DFT results

O diffusion along the Σ3 (110) twist grain boundary in bcc Mo
functional: DFT-PBEsol
remark: the same calculation in r2SCAN missed its lab check
segregation energy, E_seg, with respect to the most stable bulk site in Mo (negative for attraction): -1.48 eV